First-principles data

[PBEsol (partly with r2SCAN force constants) + T-matrix] zinc-blende GeSi (F-43m), Ca on Si's site, ordered model, charge -2, Ca relaxed off the site (remark: not checked against measurements; from a small supercell, whose images affect the defect strongly; the real, disordered material conducts heat much less well; rough, as an atom is too loosely held to be harmonic): phonon-scattering resonance frequency f_res = 1.5 THz
[CCSD(T)//ωB97X-D3(BJ)] the gas-phase dissociative ionization e⁻ + Si(nPr)F2 → Si(nPr)F + F⁺ + 2 e⁻ (remark: not checked against measurements): reaction threshold energy from thermochemistry at 0 K = 22.50 eV
[LC-ωPBE-D3(BJ)/SMD//B3LYP-D4] ClO⁻ oxidation of the germanium–hydrogen bond of GeH(GeH3)2-H, a cluster representing germanium, in aqueous medium, concerted oxidation with 3 additional explicit waters, etchant concentration 1 mol L⁻¹ (remark: this method missed its lab check; the change with temperature is unreliable; B3LYP-D4 and ωB97M-V disagree, so the saddle may be misplaced; ωB97M-V's barriers for Ge and SiGe are far above those from measured etch rates): log₁₀(k_TST/s⁻¹) per bond (80 °C, [etchant] = 1 M) = -11.2
[DFT-r2SCAN] InGaZnO4 (amorphous, quench rate = 270 K/ps), O atom (bonded to 2 In and 1 Ga; to 3 In and 1 Ga without the defect; 2.55 Å from the defect) at an O vacancy holding two H (charge +2; as one H on metal and a hydroxyl; the missing O was bonded to 2 In and 1 Ga; nearest metals Ga at 1.8 Å, In at 2.4 Å, Zn at 2.9 Å, In at 3.0 Å and In at 3.7 Å) (remark: such values missed their lab check; a learned potential made the glass): ¹⁷O quadrupolar coupling constant C_Q = 4.24 MHz, EFG asymmetry parameter η = 0.44
[DD-RSH-CAM] rutile (TiO2), silicon incorporated on the titanium sublattice: max. stable charge state q = 2 e, lowest charge state that is stable = 0.00 e
[r2SCAN + Landauer transport] Cl at the Σ11 (113)[1-10] symmetric tilt grain boundary in bcc Mo, interstitial, 1.01 solute atoms per nm² (remark: this method missed its lab check on pure metals' clean boundaries; may not be converged): change in specific resistance relative to the clean grain boundary = 0.086 fΩ m², RA = 0.944 fΩ m², mean electron reflection probability = 53.5 %, Landauer conductance per unit cross-sectional area = 0.5670 ×10¹⁵ S/m²
[rev-vdW-DF2] Al adlayer on the Co(0001) surface, surface cell area 0.85 nm²: Δq_Bader per adsorbate (mean, negative for electron gain) at 15.3 nm⁻² = 0.49 e, surface work function at 18.8 adsorbates/nm² = 4.17 eV
[r2SCAN+rVV10] Si-doped monoclinic Hf0.5Zr0.5O2 (P21/c) with 3.12% of cation sites substituted, zero stress, one Zr16Hf15SiO64 special quasirandom structure (SQS): β angle = 99.2 °, V per cation = 34.60 Å3
[scalar-relativistic LDA] an isolated pair of neutral Cu and Ta atoms, lowest electronic state found, relative to the separate atoms (remark: not checked against measurements; lacks spin-orbit coupling, which matters here): interaction energy at a separation of 1.6 Å = 5.358 eV, interaction energy at a separation of 1.8 Å = 0.142 eV, interaction energy at a separation of 2 Å = -1.947 eV, interaction energy at a separation of 2.2 Å = -2.643 eV
[PBE0-D3(BJ) on r2SCAN+rVV10 geometries] Sc2O3 (amorphous), reaction Sc-O + H2O → Sc-OH + H-O of one molecule with one Sc-O bond, minimum over the sampled bonds of this type (remark: barely checked against measurements; a learned potential made the glass; probably about 0.2 eV too low, to judge by coupled cluster on molecules; the search is unsure in glasses with a metal; the molecule may have easier ways to react; the attacked bond doesn't fully break): barrier height ΔE‡ relative to the infinitely separated molecule and glass = -0.05 eV
[DFT-r2SCAN] cobalt segregated at the Cu(001)∥TiN(001) coincidence interface, area per solute 0.83 nm², supercell with 13:9 surface cells, rotation angle 33.7°, in-plane strains in TiN of 1.5% and 1.5% (remark: not checked against measurements; an idealized interface, with no sites tried inside the TiN): ΔE_seg (free surface) for a solute moving from a bulk Cu substitutional site onto the TiN fracture surface, negative if bound = 2.04 eV
[RPBE on r2SCAN geometries] random fcc Al0.917Zn0.083 alloy sheared on (111) by half of 1/6[11-2], local composition same as the bulk alloy (unsegregated) (remark: not checked against measurements): GSF energy = 143 mJ/m²
[DFT (LDA)] Hf0.5Zr0.5O2:La (Pca2₁, 6.25% cation-site substitution, 1.56% of O sites vacant for charge balance), (001) film, -3% biaxial strain, Hf15Zr15La2O63 SQS cell, homogeneous polarization switching with polar and spacer layers interchanged (remark: not checked against measurements): activation barrier for ferroelectric switching = 55.5 meV per formula unit, energy of the switched state relative to the initial state, with the dopant sites unchanged = 47.6 meV per formula unit, half the switched polarization along c = 59.0 μC cm⁻²
[rev-vdW-DF2] reaction Ru(acac)2(CO)2* → Ru(acac)2(CO)* + CO* on Ru(0001) precovered with 5.0 H per nm², 1.59 nm² cell, acac: acetylacetonate (remark: the search may have missed a lower arrangement of the layer): breaking Ru-C bond distance at the TS = 2.43 Å, ν_imag of the transition state (magnitude, slab frozen) = 83 cm^-1, net Bader charge of the adsorbate at the transition state = -1.02 e, ΔZPE‡ (forward) = 0.00 eV
[r2SCAN + a Boltzmann size-effect model] Al2 Pd1 (Fm-3m), (110)-oriented single crystal, current in the (110) plane at 90° to [1-10], completely diffuse boundary scattering at the surfaces (remark: not checked against measurements; its bulk resistivity comes from a calculation that missed its lab check): film resistivity ρ at t = 5 nm, T = 295 K = 11.9 μΩ-cm, film resistivity ρ at t = 10 nm, T = 295 K = 9.45 μΩ-cm, film resistivity ρ at t = 20 nm, T = 295 K = 7.97 μΩ-cm
[CCSD(T)//ωB97X-D3(BJ)] gas-phase ion-pair dissociation e⁻ + OsH3 → OsH2⁺ + H⁻ + e⁻ (remark: not checked against measurements): reaction threshold energy from thermochemistry at 0 K = 10.57 eV
[B3LYP-D4/C-PCM with 12 explicit outer waters] [Sc(C4H4O6)(H2O)4]⁺(aq), pentagonal bipyramidal, singlet, ligand bound by 1 alcohol OH and 2 carboxyl O, protonated at alcohol O and coordinated alcohol O; ligand, in any protonation state: L-tartrate: mean scandium–carboxyl oxygen bond length = 2.131 Å, mean bond length from Sc to the ligand's alcohol OH = 2.278 Å, average Sc–OH₂ bond length = 2.195 Å, number of hydrogen bonds accepted from the solute by outer-shell water molecules = 7, number of H-bonds accepted from outer-shell waters = 4
[scalar-relativistic CCSD(T)] an isolated pair of neutral Si and Rh atoms, lowest electronic state found, head-on collision, by centre-of-mass energy (remark: not checked against measurements): r_min(E = 1 eV) = 1.577 Å, r_min(E = 3 eV) = 1.522 Å, r_min(E = 10 eV) = 1.397 Å, r_min(E = 30 eV) = 1.222 Å, r_min(E = 100 eV) = 0.993 Å, r_min(E = 300 eV) = 0.765 Å
[HISS + one-dimensional multiphonon theory with HSE06 coupling] baddeleyite-type HfO2, beryllium incorporated on the hafnium sublattice, μ_tot(q = 0) = 0 μB, μ_tot(q = -1) = 1 μB, q = -1 in a metastable atomic configuration (remark: it has rearranged away from the named sites; the same atoms are lower as another defect; a lower electronic state was found; one charge is never the lowest (negative U); the carrier changes its orbital on the way; one vibration describes it poorly; from an extrapolated curve; such values missed their lab check badly, and real capture can be far faster): σn (direct multiphonon, 300 K, q = 0) = 3.3e-17 cm²
[scalar-relativistic LDA] C–Ni pair (neutral atoms, isolated), lowest electronic state found, relative to the separated-atom limit (remark: not checked against measurements): interaction energy at a separation of 0.1 Å = 11820.7 eV, interaction energy at a separation of 0.125 Å = 8214.1 eV, interaction energy at a separation of 0.15 Å = 5958.4 eV, interaction energy at a separation of 0.2 Å = 3384.6 eV, interaction energy at a separation of 0.25 Å = 2076.8 eV, interaction energy at a separation of 0.3 Å = 1361.1 eV
[RPBE//rev-vdW-DF2] reaction 11/4 IrSi(s) + Ir(CH2CHCH2)(CO)3(g) → 5/4 Ir3Si(s) + 3/2 SiO2(s) + 19/4 C(s) + 5/4 CH4(g) (remark: this method missed its lab check, putting depositions too far uphill): reaction energy (electronic) = -6.67 eV, ΔG_rxn (200 °C, each gas at 1 bar) = -5.85 eV, ΔG_rxn (300 °C, each gas at 1 bar) = -5.70 eV, ΔG_rxn (400 °C, each gas at 1 bar) = -5.53 eV
[RPA+rSE@PBEsol//r2SCAN+rVV10] GaN(0001) with NH2 on three of every four top Ga atoms and NH3 on the fourth, with adsorbed HfCl4, molecular adsorbate, areal density 0.95 nm⁻² (remark: not checked against measurements; the slab has an unscreened polarization field): E_slab+ads − E_slab − E_ads,free = -1.69 eV
[non-spin-polarized r2SCAN+rVV10//rev-vdW-DF2 in VASP] elementary step P2* → 2P* on the Ir(211) surface (remark: the same calculation in rev-vdW-DF2 missed its lab check; these minima needn't be the lowest): Ea (forward, from the last local minimum before the TS) = 0.062 eV, intrinsic reverse barrier from the local minimum adjoining the transition state on the product side = 0.635 eV
[r2SCAN + transition-state theory with r2SCAN vibrations] Ca1 Si1 (Cmcm), off-stoichiometric, +0.2 at.% Si (remark: this method missed its lab check on diffusion in compounds; a lower path may exist; uses lower magnetic states in which it wasn't relaxed): activation energy for net-transport (non-tracer) diffusion of Ca along the c axis at 300 °C = 0.85 eV, log10 D_Ca (cm²/s) at 100 °C, ∥ c, net transport, not tracer = -17.6, log10 D_Ca (cm²/s) at 300 °C, ∥ c, net transport, not tracer = -13.6, log10 D_Ca (cm²/s) at 400 °C, ∥ c, net transport, not tracer = -12.5, Arrhenius pre-exponential term for net Ca transport diffusivity along [001], not tracer diffusivity = 8e-07 cm²/s, activation volume for net-transport (non-tracer) diffusion of Ca along the c axis = 0.96 atomic volumes
[RPBE//rev-vdW-DF2] cyclo[C(O)CCHCHCH](ads) → CHCHCHCCO(ads) on Cu(111): forward activation barrier from the adsorbed reactant = 1.24 eV
[r2SCAN-D4//ωB97X-D3(BJ)] gaseous AlH3(NMe3), name: trihydrido(trimethylamine)aluminium (remark: not checked against measurements): vertical ionization energy = 9.38 eV, IE_ad = 8.40 eV
[B3LYP-D4/C-PCM] second transition state in the aqueous cleavage of the Ge-N bond of Ge(OH)3-NH2 (a cluster model of the oxidised surface of a nitride of Ge) by H3PO4, 3 further explicit waters, etchant at 1 mol/L, associative path; at this point: Ge-N breaks: d(Ge–N) for the bond to the leaving group = 3.002 Å, imaginary frequency magnitude = 143 cm^-1
[DFT-HSE06] B4 ZnO, tin incorporated on the zinc sublattice, most favourable atomic arrangement for each defect charge (remark: not checked against measurements): trace of the relaxation volume tensor for q = +1, EF at the VBM = 13.0 Å3, V_rel (q = +1, EF = CBM) = 15.6 Å3
[PBEsol on r2SCAN geometries] potassium interstitial in amorphous Al3O3N, εF = Eg/2, referenced to the VBM (remark: not checked against measurements; a learned potential made the glass): equilibrium charge state = 1 e
[B2GP-PLYP-D3(BJ)//ωB97X-D3(BJ)] the gas-phase dissociative electron attachment e⁻ + InH2(NHtBu) → InH2⁻ + NHtBu (remark: not checked against measurements): reaction threshold energy from thermochemistry at 0 K = 1.77 eV
[HSE06 on r2SCAN geometries] Si (Fd-3m), Si-site B impurity at the 90-degree Shockley partial dislocation, Burgers vector 1/6⟨112⟩, line along ⟨110⟩, glide plane (111), core structure: glide set, with the single-period reconstruction, one defect per 15.4 Å of line (remark: the same calculation in r2SCAN missed its lab check): Eb to the dislocation (q = -1, Eb > 0 attractive) = 0.44 eV
[DFT-r2SCAN] threefold-coordinated Si with back bonds to one Ge, one O and one Si near the interface of HfO2/SiO2 on Si-strained Si0.75Ge0.25(001), 0.6 Å from interface 1 into the Si0.75Ge0.25, whose upper (001) face abuts SiO2 (remark: one site in one model; shallow levels aren't counted): stable charge state q for EF anywhere in the Si0.75Ge0.25 band gap = 0.00 e